DFT results

Pt1 Se1 Te1 (space group P3m1), freestanding sheet, 3-layer slab
functional: optB88-vdW
calculated band gap E$_g$: 0.00 eV

Be10ZnCdO12 (space group P1)
functional: MACE-MPA-0 (machine-learned potential)
E$_{form}$: -2.50 eV per atom